Calculated properties

According to ωB97M-V//ωB97X-D3(BJ), the dissociation of gas-phase SiClI⁺ into SiI⁺ and Cl (remark: not checked against measurements) has a dissociation energy at 0 K of 2.36 eV. At the r2SCAN+rVV10//rev-vdW-DF2 level, adsorbed CCHCHC(C)C on Ru(0001) (remark: the same calculation in rev-vdW-DF2 missed its lab check) shows a formation energy (against CH4(g) and H2(g)) of 7.13 eV. According to DD-r2SCAN, a vacancy of Ga in beta-Ga2O3 (space group C2/m) (on the Ga site with 4 O neighbours at a mean 1.84 Å, net spin 1 μB at charge 0 and 2 μB at charge -1, in a metastable form at charge 0) (remark: one charge is never the lowest (negative U); may be a broken-symmetry spin state) has a mass-weighted displacement ΔQ between the charge states (0/-1) of 2.68 amu^½ Å and a largest displacement of an atom between the charge states (0/-1) of 0.25 Å. At the LAK on r2SCAN geometries level, an In atom (with a share of the trapped electrons; neighbours O at 2.08, 2.21 and 2.25 Å; nearest metal Zn at 2.66 Å; 2.96 Å from the defect) at interstitial H (charge -1; as a hydroxyl; nearest metals Ga at 2.5 Å, In at 2.6 Å, In at 2.9 Å, Ga at 2.9 Å and In at 3.0 Å) in underdense amorphous InGaZnO4 of density 5.24 g/cm³ (remark: such values missed their lab check, which had only other elements; a learned potential made the glass; metals trap two of the electrons, and in HSE06 such forms are almost never as stable as charge +1; includes a lasting rearrangement of the glass) shows a quadrupole coupling C_Q of ¹¹⁵In of -444 MHz and a field-gradient asymmetry η of 0.23. According to DFT-r2SCAN, an additional copper atom in the amorphous Al3O3N matrix (in charge state -1, EF = (E_VBM + E_CBM)/2, averaged over the most favourable site per cell) (remark: not checked against measurements; a learned potential made the glass) has a solution energy (against bulk Cu) of 3.52 eV and a solution energy (against a free Cu atom) of -0.37 eV. According to r2SCAN+rVV10, the reaction HBr(g) → Br(surface) + 1/2 H2(g) on Mo(110) surface carrying 3.6 adsorbed bromine atoms per nm², with no termination before adsorption (0.84 nm² slab cell) (remark: this method missed its lab check) has a mean reaction energy (from zero up to this coverage) of -2.57 eV. According to rev-vdW-DF2, an adlayer of CH3 on Hf/N-terminated HfN(100) (1.03 nm² cell) (remark: the surface itself rearranges; at best metastable in rev-vdW-DF2; a forced packing, past saturation; the program warned about an electronic state) has a work function (13.6 per nm²) of 4.19 eV and a mean Bader charge per adsorbate (13.6 per nm²) of -0.39 e. At the optB88-vdW//rev-vdW-DF2 level, an adlayer of Al(CH3) on Al/Ir-terminated IrAl(110) (1.02 nm² cell) (remark: not checked against measurements) shows a mean formation energy per adsorbate (8.8 per nm², against Al(s), CH4(g) and H2(g)) of -0.70 eV and a mean formation energy per adsorbate (9.8 per nm², against Al(s), CH4(g) and H2(g)) of -0.45 eV. At the r2SCAN ΔSCF on r2SCAN+rVV10 geometries level, an O atom (in a molecule with no bond to the surface; bonded to C; accepting 2 H bonds from O) of intact adsorbed CF3COOH on α-cristobalite SiO2(101) with 4.9 single silanols per nm² (coverage 0.61 per nm²) (remark: not checked against measurements) shows a core-level O 1s binding-energy shift (relative to O bonded to C in gaseous CF3COOH) of -0.56 eV, an initial-state part of the O 1s shift (relative to O bonded to C in gaseous CF3COOH) of 0.48 eV and a final-state (screening) part of the O 1s shift (relative to O bonded to C in gaseous CF3COOH) of -1.04 eV. According to DFT-r2SCAN, H_i in W2C (space group P-31m, trigonal) (other low-energy geometry: H_C with the ejected host C off-lattice, H–W coordination number 6, H offset 0.42 Å from the nearest ideal C site) has a shortest H-W distance of 1.90 Å. At the rev-vdW-DF2 level, the reaction Si3H8* + Cl* → SiH3SiH2SiH2* + HCl* on Si-terminated C54-TiSi2(111) precovered with 10.3 Cl per nm² (slab cell with a surface area of 1.36 nm²) (remark: not checked against measurements; the surface itself rearranges; the layer rearranges into a lower form than its reference; an adsorbed state may be short-lived; it may split as it lands; the layer has a lower arrangement that the search missed; may include a further rebuilding of the surface) shows a reaction energy (each species adsorbed separately) of 0.89 eV. At the r2SCAN+rVV10 level, a surface Ti atom (bonded to 6 O; 1.5 Å below the adsorbate-free surface's top heavy atom) beside the adsorbed product of the step O-H* + TiCl4 → O-TiCl3* + HCl on (001)-oriented anatase TiO2 after surface hydroxylation (4.7 × 10¹⁴ terminal OH groups/cm²) (adsorbed at an areal density of 0.78/nm²) (remark: the real surface's full reconstruction is left out; the product may have lower forms) shows a shortest bond length Ti-O of 1.74 Å and a longest bond length Ti-O of 2.60 Å. At the PBEsol on rescaled r2SCAN geometries level, a freestanding 0.4-nm-thick (001)-oriented thin film of Mo2N (space group I41/amd, tetragonal) (6 atomic layers, 300 K, current along the more conductive in-plane <100> axis) (remark: not checked against measurements) shows a ballistic conductance per width (Fermi level shifted by -0.2 eV) of 3.16 G₀/nm, a ballistic conductance per width (Fermi level shifted by -0.1 eV) of 3.48 G₀/nm, a ballistic conductance per width (Fermi level shifted by +0.1 eV) of 5.29 G₀/nm and a ballistic conductance per width (Fermi level shifted by +0.2 eV) of 5.22 G₀/nm. According to DFT-HSE06, Cr_Ga in hexagonal GaN (charge 0, spin 3/2, about C1 symmetry, nucleus: Ga with 4 N at 1.95 Å, 3.2 Å from the atom with the most spin) (remark: the isotropic part lacks core polarization) has a principal ⁶⁹Ga hyperfine value (smallest in size) of 24.3 MHz, a principal ⁶⁹Ga hyperfine value (middle in size) of 24.6 MHz and a principal ⁶⁹Ga hyperfine value (largest in size) of 28.3 MHz. At the B2GP-PLYP-D3(BJ)//ωB97X-D3(BJ) level, dissociative electron ionization of gaseous CF3COOH to a weakly bound CF3CO2⁺ complex plus H and 2e⁻ (parent molecule: trifluoroacetic acid) (remark: this method's mean absolute error is over its lab check's limit) shows a thermochemical threshold energy at 0 K of 12.15 eV. According to DFT-PBEsol, the close-packed step with a triangular microfacet (type B) between (111) terraces of Ir (space group Fm-3m, cubic) (9-fold coordinated Ir atom (neighbors within 3.25 Å) on the stepped (331) surface with 5.5 Å wide terraces and unreconstructed single-layer steps) has an outward displacement from the bulk site (normal to the vicinal surface) of -0.07 Å, a mean change in its bond lengths from the bulk of -1.6 % and a centre of its occupied d states (relative to the Fermi level) of -3.38 eV. At the rev-vdW-DF2 level, the band of the N-C stretch of CH3 bonded to N (mixed with the skeletal bend at Hf bonded to three N and O; N-C stretch of CH2 bonded to C and N; the higher in wavenumber of 2 such; 3 modes per cell) at the reacting site after the step O-H* + Hf(NEtMe)4 → O-Hf(NEtMe)3* + HNEtMe on Ge(100)-(2×1), with one OH and one H on each dimer, and every OH on the same side of the row (1.3 nm² cell) (remark: not checked against measurements; the product may have lower forms) shows an infrared intensity (per cell, field normal to the surface) of 33 km/mol. According to PBEsol on rescaled r2SCAN geometries, a free-standing 0.43 nm diameter [010] nanowire of NiSi (space group Pnma) (4 atoms per repeat, as Ni2Si2) (remark: this method missed its lab check on elements' work functions; counted from a Fermi level inside its gap) has a work function of 4.72 eV. At the transition-state theory on optB88-vdW//r2SCAN+rVV10 level, the reaction O-H* + SiH3(nBu) → O-SiH2(nBu)* + H2 (SiH3(nBu) = butylsilane) on a-Al2O3 with a surface OH coverage of 7.2 per nm² (10 Pa gas pressure, 1.11 nm² cell) (remark: r2SCAN+rVV10 missed its lab check on sticking probabilities; a higher saddle may lie on the way; one patch of a glass that a learned potential made; the slab has a lower form) shows a log10 of the reverse rate constant in s⁻¹ (250 °C) of -3.8 and a log10 of the reaction probability per collision (250 °C) of -7.6. According to LAK + Boltzmann transport with a constant relaxation time, KCu4Se3 (space group P4/mmm) (r2SCAN structure) (remark: the same calculation in r2SCAN missed its lab check on Hall coefficients for a constant mean free path; so anisotropic that a polycrystal's value can lie far from the mean) has an ordinary weak-field Hall coefficient at 295 K (negative if electron-like) (field along a) of 10.9 ×10⁻¹⁰ m³/C, an ordinary weak-field Hall coefficient at 295 K (negative if electron-like) (field along c) of 3.01 ×10⁻¹⁰ m³/C and an ordinary weak-field Hall coefficient at 295 K (negative if electron-like) (averaged over directions) of 8.30 ×10⁻¹⁰ m³/C. According to scalar-relativistic r2SCAN, an isolated pair of neutral K and Br atoms (lowest electronic state found, the interaction energy over the bare nuclei's repulsion) (remark: not checked against measurements) has a screening function (1.8 Å apart) of 0.000972, a screening function (2 Å apart) of 8.29e-05, a screening function (2.2 Å apart) of -0.000492 and a screening function (2.4 Å apart) of -0.000851. At the ωB97X-D3(BJ) level, gaseous EtNH2 (name: ethylamine) shows a C-H bond length of 1.095 Å, a C-C distance of 1.528 Å, a C-N bond length of 1.462 Å and a N-H bond length of 1.014 Å. At the r2SCAN+rVV10 level, HfCl4 adsorbed on clean (110) facet of Ta (in-plane cell area 1.23 nm²) shows a molecular adsorption energy (negative if bound) of -3.27 eV. According to HSE06 on r2SCAN+rVV10 geometries, a vacuum-separated HfO2 (100) slab containing 6 cation planes and constructed from the antipolar orthorhombic structure (space group Pbca) (Miller indices refer to a 10.0 × 5.2 × 5.0 Å cell, 2 O per 26 Å² cell on each surface replaced by 2 F each) (remark: this method missed its lab check; the k-mesh can miss a band edge) has an ionisation energy (from the bulk band edge, mean of both faces) of 8.68 eV.